Calculated properties

When the (110) surface of HfTa5Mo4 (P4/mmm) (9.1 Å film) is calculated with DFT-PBEsol, the workfunction is 4.60 eV.

We ran DFT-HSE06 on the (11-20) surface of IrCo3Ni2 (P3m1) (3.8 Å film) and found that its workfunction is 4.47 eV.

When a (10-11) slab of Ti2Pt3Zn2 (R-3m) (11.2 Å thick layer) is calculated with DFT (LDA), the workfunction is 3.63 eV.

When a (10-10) slab of Hf6Sb2As (P-62m) (19.4 Å thick layer) is calculated with v2-sregTM, the workfunction is 4.09 eV.

We ran HSE03 on the (110) surface of RuCoNi (I4mm) (10.8 Å film) (remark: doubtful) and found that its workfunction is 4.29 eV.

We ran DFT-PBEsol on a (111) slab of MoZn3 (Pm-3m) (6.6 Å thick layer) and found that its workfunction is 4.46 eV.

We ran DFT-PBEsol on a (11-20) slab of Ba2NiCu (R3m) (8.6 Å thick layer) and found that its workfunction is 2.56 eV.

We ran DFT-r2SCAN on a (100) slab of BaAuZnGa2 (I-4m2) (6.9 Å thick layer) and found that its workfunction is 3.29 eV.